Computed values

At the PBEsol, harmonic level, ZnSm2Ge2 (space group P4/mbm) (element: Zn) shows a root-mean-square displacement of Zn along one axis at 298 K by PBEsol of 0.139 Å.
According to PBEsol, harmonic, Pt2CuZn (space group P4/mmm) (element: Zn) has a root-mean-square displacement of Zn along one axis at 298 K by PBEsol of 0.081 Å.